{"compound": "InGa3Al2N6", "space_group": "No. 8", "system": "+1% biaxial strain parallel to (001)", "method": "PET-OMat-S+D3(BJ) (machine-learned potential)", "strain-induced change in total energy [meV atom⁻¹]": 2.369, "average in-plane stress (tensile positive) [GPa]": 3.162}
{"compound": "B2 CoAl", "system": "using the CoGa cell parameters", "method": "DFT-PBEsol", "DOS within ~0.2 eV of EF [states/eV per atom]": 0.434, "average vF [10⁵ m/s]": 3.190, "highest spin magnetic moment among all atomic sites [μB]": 0.000}
{"compound": "Zn2AlTaO6", "space_group": "No. 225", "method": "DFT-PBEsol", "atomic volume [Å^3/atom]": 10.8}
{"compound": "CaFeOS", "space_group": "No. 36", "method": "vdW-DF-cx", "magnetization M [μB/atom]": 0.00}
{"compound": "MnPtNi6", "space_group": "No. 225", "method": "PET-OMat-S (machine-learned potential)", "formation energy [eV atom⁻¹]": -0.10}
{"compound": "SrMn2F10", "space_group": "No. 7", "method": "DFT (r2SCAN)", "magnetization M [μB/atom]": 0.46}
{"compound": "NiCuAl2", "space_group": "No. 8", "method": "WC", "DOS within ~0.2 eV of EF [states/eV per atom]": 0.238, "average vF [10⁵ m/s]": 8.095}
{"compound": "HfZrSe4", "space_group": "C2/m", "system": "+0.5% biaxial strain in the (100) plane", "method": "PBE+D3(BJ)", "remark": "without LO-TO splitting", "top zone-centre optical mode [1/cm]": 235}
{"compound": "RbPt2S3", "space_group": "No. 166", "method": "MACE-MPA-0 (machine-learned potential)", "Voigt–Reuss–Hill shear modulus [GPa]": 12.88, "modulus of elasticity (Hill average) [GPa]": 33.79, "C11 [GPa]": 82.25, "C12 [GPa]": 25.47, "C13 [GPa]": 18.33, "C33 [GPa]": 26.31}
{"compound": "ordered Si3.5Ge0.5C3", "space_group": "No. 160", "system": "external pressure of 1.5 GPa", "method": "rev-vdW-DF2", "DOS within ~0.4 eV of EF [states/eV per atom]": 0.125}
{"compound": "NaTaSe3", "space_group": "No. 161", "method": "DFT-PBEsol", "remark": "without LO-TO splitting", "top zone-centre optical mode [1/cm]": 277}
{"compound": "Zn2Ge2C3", "space_group": "No. 160", "method": "DFT-PBEsol", "atomic volume [Å^3/atom]": 12.1}
{"compound": "cubic Cs3Sb", "method": "GW (G0W0@PBEsol)", "calculated band gap [eV]": 1.26, "lab value": "band gap = 1.6 eV (DO3)"}
{"compound": "MgZnSi2N4", "space_group": "Pc", "system": "at 5 GPa", "method": "DFT-PBEsol", "atomic volume [Å^3/atom]": 10.2}
{"compound": "GaBi", "space_group": "No. 194", "method": "DFT (r2SCAN)", "remark": "doubtful: it includes the strain energy of another functional's geometry", "formation energy [eV atom⁻¹]": 0.18}
{"compound": "CaMnSb2", "space_group": "No. 139", "system": "external pressure of 8 GPa", "method": "DFT (r2SCAN)", "magnetization M [μB/atom]": 0.00}